Q: What does r2SCAN give for Co2VSi (space group Fm-3m)?
A: The DOS at the Fermi level is 0.668 per eV per atom.

Q: What does r2SCAN give for Tl3Fe4F13 (space group I4/mmm)?
A: The DOS at the Fermi level is 0.815 per eV per atom.

Task: estimate the r2SCAN result for MgPtSi (space group Pnma).
Answer: DOS at the Fermi level 0.268 per eV per atom

Q: What does r2SCAN give for MnCo2P (space group Fm-3m)?
A: The DOS at the Fermi level is 0.231 per eV per atom.

Q: What does PBEsol give for Ta2WMo3P2 (space group C2)?
A: The DOS at the Fermi level is 0.46 per eV per atom.

Task: estimate the r2SCAN result for Mn2Co3As (space group P-3m1).
Answer: DOS at the Fermi level 0.31 per eV per atom

Task: estimate the r2SCAN result for ScRu2Si2 (space group Pbcm) (NM calculation).
Answer: DOS at the Fermi level 0.654 per eV per atom